S diffusion along the Σ9 (114)[1-10] symmetric tilt grain boundary in fcc Ir by RPBE (remark: the same calculation in r2SCAN missed its lab check) → ΔE_sub of S relative to the most stable S state there 0.08 eV, energy of the S–vacancy complex on Ir sites above the most stable S configuration there 0.22 eV, energy of interstitial or interstitialcy S above the most favourable S configuration there 0.00 eV
S diffusion along the Σ5 (210)[001] symmetric tilt grain boundary in fcc Rh by r2SCAN (remark: this method missed its lab check) → ΔE_sub of S relative to the most stable S state there 0.08 eV, energy of the S–vacancy complex on Rh sites above the most stable S configuration there 0.87 eV, energy of interstitial or interstitialcy S above the most favourable S configuration there 0.00 eV
S diffusion along the coincidence interface between Ir (111) and the N-terminated (0001) face of WC-type TaN, near-coincidence 16:13 cell, rotated through 13.9°, TaN layer under 2.7% and 2.7% in-plane strain by RPBE (remark: the same calculation in r2SCAN missed its lab check; an idealized interface) → ΔE_sub of S relative to the most stable S state there 0.00 eV, energy of the S–vacancy complex on Ir sites above the most stable S configuration there 0.24 eV, energy of interstitial or interstitialcy S above the most favourable S configuration there 0.16 eV